| Crystal | Space group | Theory | Offset of the lowest direct gap above the band gap, calculated with the optimally tuned hybrid [eV] |
|---|---|---|---|
| monoclinic Mg<sub>3</sub>ZnO<sub>4</sub> | C2/m, #12 | an optimally tuned hybrid (PBE-based, with a spin-orbit correction) | 0.00 |